Simulation summary

GGA-PBEsol run on NbO8TaVW (Imm2, no. 44) (remark: doubtful: the cell and its end members may not have kept one structure) finished: enthalpy of mixing ΔH_mix from the Imm2 end members Ta2NbWO8 and V2NbWO8 = -21.27 meV/atom